[r2SCAN+rVV10] La-doped antipolar o-ZrO2 (Pbca), La on 6.25% of cation sites, 1.56% compensating and 3.12% uncompensated V_O as fractions of O sites, zero external stress, random alloy modelled by one Zr30La2O61 SQS (remark: not checked against measurements): ΔE relative to the polar Pca2_1 phase = -10.7 meV per formula unit